formula	space group	functional	electron effective mass m* [mₑ]
C10H12O4	#14	r2SCAN+rVV10	36.00
alpha-SnMnLi2S4	-	DFT-r2SCAN	1.40